Calculated properties

α-cristobalite SiO2(101) with 4.9 single silanols per nm², band of the Si-O stretch of OH bonded to Si (mixed with the bend of OH bonded to Si; motion of the slab's own bonds; the lower in wavenumber of 2 such; 2 modes per cell) at the reacting site before the step O-SiMe3* + AlMe2(OiPr) → O-AlMe(OiPr)* + SiMe4 (earlier: SiMe3(NMe2) binds at O-H and loses NMe2 as HNMe2), 1.6 nm² cell
functional: r²SCAN+rVV10
remark: not checked against measurements
IR intensity per cell with the field normal to the surface: 320 km/mol